{"compound": "MgO", "space_group": "Fm-3m", "system": "nearest-neighbor Li_Mg–H_i pair, q = 0", "method": "r²SCAN", "remark": "such values missed their lab check, which had only other elements; the frozen core may make Mg's shifts 10 to 20% too large", "initial-state Mg 2p binding-energy shift from the perfect crystal (mean over 2 atoms 2.7 Å from the defect's centre, the lower in value of 2 sorts there) [eV]": 0.20, "initial-state Mg 2p binding-energy shift from the perfect crystal (one atom 2.7 Å from the defect's centre, the higher in value of 2 sorts there) [eV]": 0.28, "initial-state Mg 2p binding-energy shift from the perfect crystal (one atom 2.8 Å from the defect's centre) [eV]": 0.20, "initial-state Mg 2p binding-energy shift from the perfect crystal (mean over 2 atoms 3.3 Å from the defect's centre) [eV]": -0.06, "initial-state Mg 2p binding-energy shift from the perfect crystal (one atom 3.4 Å from the defect's centre) [eV]": -0.07, "initial-state Mg 2p binding-energy shift from the perfect crystal (one atom 3.8 Å from the defect's centre) [eV]": 0.32}